{"formula": "zirconium tin oxide (ZrSn2O6)", "sg": "Pca21", "xc": "DD-RSH-CAM with spin-orbit coupling", "calculated DD-RSH-CAM minimum direct gap minus fundamental gap [eV]": 0.00}
{"formula": "Be7SiN6", "sg": "C222", "xc": "DD-RSH-CAM", "calculated DD-RSH-CAM minimum direct gap minus fundamental gap [eV]": 0.00}
{"formula": "WSi2N4", "sg": "P-6m2", "xc": "DD-RSH-CAM with spin-orbit coupling", "calculated DD-RSH-CAM minimum direct gap minus fundamental gap [eV]": 0.03}
{"formula": "ordered Ge0.75Si0.25S2", "sg": "C2", "xc": "DD-RSH-CAM with spin-orbit coupling", "calculated DD-RSH-CAM minimum direct gap minus fundamental gap [eV]": 0.00}
{"formula": "ferroelectric LiNbO3", "xc": "DD-RSH-CAM with spin-orbit coupling", "calculated DD-RSH-CAM minimum direct gap minus fundamental gap [eV]": 0.10}
{"formula": "strontium platinum oxide (SrPtO3)", "sg": "Cmcm", "xc": "DD-RSH-CAM with spin-orbit coupling", "calculated DD-RSH-CAM minimum direct gap minus fundamental gap [eV]": 0.02}
{"formula": "hexagonal YGaO3", "sg": "P63cm", "xc": "DD-RSH-CAM with spin-orbit coupling", "calculated DD-RSH-CAM minimum direct gap minus fundamental gap [eV]": 0.06}
{"formula": "ilmenite-type MgSnO3", "sg": "R-3", "xc": "DD-RSH-CAM with spin-orbit coupling", "calculated DD-RSH-CAM minimum direct gap minus fundamental gap [eV]": 0.22}
{"formula": "Ti2GeO6", "sg": "I41/amd", "xc": "DD-RSH-CAM with spin-orbit coupling", "calculated DD-RSH-CAM minimum direct gap minus fundamental gap [eV]": 0.30}
{"formula": "silver beryllium aluminum telluride (AgBe3AlTe5)", "sg": "P1", "xc": "DD-RSH-CAM with spin-orbit coupling", "calculated DD-RSH-CAM minimum direct gap minus fundamental gap [eV]": 0.59}
{"formula": "sodium tantalum oxide (NaTaO3)", "sg": "R3c", "xc": "DD-RSH-CAM with spin-orbit coupling", "calculated DD-RSH-CAM minimum direct gap minus fundamental gap [eV]": 0.00}
{"formula": "α-PbO2-type SnO2", "sg": "Pbcn", "xc": "DD-RSH-CAM with spin-orbit coupling", "calculated DD-RSH-CAM minimum direct gap minus fundamental gap [eV]": 0.00}
{"formula": "ordered Ge0.75Si0.25O2", "sg": "Immm", "xc": "DD-RSH-CAM with spin-orbit coupling", "calculated DD-RSH-CAM minimum direct gap minus fundamental gap [eV]": 0.00}
{"formula": "MgMoTeO6", "sg": "P21212", "xc": "DD-RSH-CAM with spin-orbit coupling", "calculated DD-RSH-CAM minimum direct gap minus fundamental gap [eV]": 0.12}
{"formula": "silver indium aluminum selenide (Ag2InAlSe4)", "sg": "I-4", "xc": "DD-RSH-CAM with spin-orbit coupling", "calculated DD-RSH-CAM minimum direct gap minus fundamental gap [eV]": 0.00}
{"formula": "Ge(SeO3)2", "sg": "P-3", "xc": "DD-RSH-CAM with spin-orbit coupling", "calculated DD-RSH-CAM minimum direct gap minus fundamental gap [eV]": 0.15}
{"formula": "VO2F", "sg": "P21/c", "xc": "DD-RSH-CAM", "calculated DD-RSH-CAM minimum direct gap minus fundamental gap [eV]": 0.00}
{"formula": "Zn2GeON2", "sg": "I-4m2", "xc": "DD-RSH-CAM with spin-orbit coupling", "calculated DD-RSH-CAM minimum direct gap minus fundamental gap [eV]": 0.00}
{"formula": "aluminum niobium oxide (AlNb3O6)", "sg": "P6322", "xc": "DD-RSH-CAM with spin-orbit coupling", "calculated DD-RSH-CAM minimum direct gap minus fundamental gap [eV]": 0.25}
{"formula": "LiCdBSe3", "sg": "Cc", "xc": "DD-RSH-CAM with spin-orbit coupling", "calculated DD-RSH-CAM minimum direct gap minus fundamental gap [eV]": 0.11}
{"formula": "ordered Mg0.2Cd0.8S", "sg": "I-4", "xc": "DD-RSH-CAM with spin-orbit coupling", "calculated DD-RSH-CAM minimum direct gap minus fundamental gap [eV]": 0.00}
{"formula": "Be8BAsSe2S6", "sg": "P3m1", "xc": "DD-RSH-CAM with spin-orbit coupling", "calculated DD-RSH-CAM minimum direct gap minus fundamental gap [eV]": 1.14}
{"formula": "2H-CuAlO2", "sg": "P63/mmc", "xc": "DD-RSH-CAM with spin-orbit coupling", "calculated DD-RSH-CAM minimum direct gap minus fundamental gap [eV]": 0.84}
{"formula": "gamma-In2Se3", "sg": "P61", "xc": "DD-RSH-CAM with spin-orbit coupling", "calculated DD-RSH-CAM minimum direct gap minus fundamental gap [eV]": 0.00}